Calculated properties

| crystal | symmetry | theory | reflectivity at 450 nm [%] | reflectivity at 550 nm [%] | reflectivity at 633 nm [%] | reflectivity at 650 nm [%] |
|---|---|---|---|---|---|---|
| La$_{3}$As$_{2}$Te | P$\bar{3}$m1 | r2SCAN+rVV10 | 32 | 30 | 29 | 28 |
| Co2ZnIn | Pmmm | r²SCAN | 44 | 44 | 39 | 38 |
| In$_{3}$Mg$_{2}$La | P6$_{3}$/mmc | r²SCAN | 63 | 67 | 71 | 71 |
| MgAu2Al | P4/mmm | r²SCAN | 84 | 83 | 80 | 80 |
| CaAgIn | Imm2 | r²SCAN | 63 | 65 | 66 | 65 |
| WTi$_{2}$Ge$_{6}$ | C222 | r²SCAN | 54 | 56 | 55 | 55 |
| BaCu | P63/mmc | r2SCAN+rVV10 | 40 | 54 | 68 | 67 |
| Hf3IrCu2Al3 | P-62m | r²SCAN | 45 | 51 | 49 | 49 |
| MoVP | Pnma | r²SCAN | 57 | 62 | 64 | 64 |
| AgPdHf | I4mm | r²SCAN | 41 | 45 | 41 | 40 |
| Be$_{13}$La | Fm$\bar{3}$c | r²SCAN | 47 | 45 | 49 | 49 |
| Ga$_{2}$ZnCa$_{8}$ | C2/m | r²SCAN | 56 | 54 | 56 | 58 |
| Hf6PdSn2 | P-62m | r²SCAN | 48 | 52 | 56 | 57 |
| ZnZrHf | I4mm | r²SCAN | 53 | 53 | 56 | 55 |
| Ca2CuN2 | I4/mmm | r²SCAN | 23 | 17 | 15 | 14 |
| rock-salt gadolinium monotelluride | - | r2SCAN+rVV10 | 12 | 27 | 51 | 56 |
| ThCr2Si2-type Ru$_{2}$BaAs$_{2}$ | - | r²SCAN | 45 | 42 | 46 | 47 |
| Al$_{5}$Ni$_{2}$Mn | I4/mmm | r²SCAN | 55 | 57 | 58 | 59 |
| Al$_{3}$Ni$_{20}$B$_{6}$ | Fm$\bar{3}$m | r²SCAN | 44 | 54 | 57 | 58 |
| La5HgTe4 | I4/m | r2SCAN+rVV10 | 21 | 22 | 38 | 40 |
| ZnKCs$_{2}$F$_{6}$ | Fm$\bar{3}$m | r²SCAN | 25 | 11 | 6 | 5 |
| Sn$_{2}$AlMg$_{3}$ | Cmmm | r²SCAN | 75 | 78 | 74 | 72 |
| Cr$_{4}$NbTi | F$\bar{4}$3m | r²SCAN | 62 | 66 | 68 | 68 |
| Au$_{2}$CuPd$_{2}$ | C2/m | r²SCAN | 52 | 58 | 62 | 63 |
| Tc$_{2}$GdP$_{2}$ | I4/mmm | r²SCAN | 41 | 47 | 44 | 43 |
| trigonal EuMn₂P₂ | P3̄m1 | r²SCAN | 36 | 33 | 34 | 35 |
| Pd$_{2}$Ni$_{6}$N | Fm$\bar{3}$m | r²SCAN | 61 | 61 | 65 | 66 |
| Zn$_{15}$Ag$_{2}$Sc$_{2}$ | R$\bar{3}$m | r²SCAN | 57 | 53 | 54 | 55 |
| MnZr$_{6}$Ge$_{2}$ | P$\bar{6}$2m | r²SCAN | 49 | 51 | 54 | 55 |
| AuZr$_{4}$C$_{2}$Sb | P$\bar{6}$m2 | r²SCAN | 43 | 48 | 52 | 52 |
| Zr2TlC | P63/mmc | r²SCAN | 47 | 52 | 52 | 52 |
| AuY$_{2}$C | P6$_{3}$/mmc | r²SCAN | 58 | 47 | 45 | 45 |